DFT results

Boltzmann equation in PET-MAD, on a structure that the potential relaxed and DFT didn't predicts that BaSc2S4 (P2/m) (temperature: 300) has an off-diagonal share of the lattice thermal conductivity at 300 K in an MLIP-based BTE calculation of 4 %, a relative contribution of four-phonon processes to the scattering of heat-carrying modes at 300 K, from the Boltzmann transport equation with a machine-learned potential of 5 % and a MLIP-BTE mean free path Λ_50 at 50% thermal conductivity accumulation at 300 K of 14.7 nm.

Boltzmann equation in PET-MAD, on a structure that the potential relaxed and DFT didn't predicts that RbCaI3 (Pnma) (temperature: 300) has an off-diagonal share of the lattice thermal conductivity at 300 K in an MLIP-based BTE calculation of 35 %, a relative contribution of four-phonon processes to the scattering of heat-carrying modes at 300 K, from the Boltzmann transport equation with a machine-learned potential of 21 % and a MLIP-BTE mean free path Λ_50 at 50% thermal conductivity accumulation at 300 K of 2.3 nm.

Boltzmann equation in PET-MAD, on a structure that the potential relaxed and DFT didn't gives CaMgPt2O6 (C2/m) (temperature: 300) an off-diagonal share of the lattice thermal conductivity at 300 K in an MLIP-based BTE calculation of 1 %, a relative contribution of four-phonon processes to the scattering of heat-carrying modes at 300 K, from the Boltzmann transport equation with a machine-learned potential of 5 % and a MLIP-BTE mean free path Λ_50 at 50% thermal conductivity accumulation at 300 K of 49.5 nm.

Boltzmann equation in PET-MAD, on a structure that the potential relaxed and DFT didn't predicts that BaNiO2 (Cmcm) (temperature: 300) has an off-diagonal share of the lattice thermal conductivity at 300 K in an MLIP-based BTE calculation of 3 %, a relative contribution of four-phonon processes to the scattering of heat-carrying modes at 300 K, from the Boltzmann transport equation with a machine-learned potential of 14 % and a MLIP-BTE mean free path Λ_50 at 50% thermal conductivity accumulation at 300 K of 10.6 nm.